Calculated properties

Cd2 Se1 Te1 in F-43m was studied in PET-MAD-S 1.6+D3(BJ) (machine-learned potential), where its energy relative to the R3m order equals 0.270 meV/atom.

S1 Se1 Zn2 in F-43m was studied in PET-OMAD-S (machine-learned potential), where its energy relative to the R3m order equals -0.013 meV/atom.